DFT results

RbNi(CO3)2 (space group C2/c) | HSE06 | maximum magnitude of the atomic-sphere moment μ(Ni): 1.66 μB